FeMoGe2 (No. 4)
functional: PET-OMat-S (machine-learned potential)
shear modulus (Hill average): 73.44 GPa
Young's modulus (Hill average): 188.8 GPa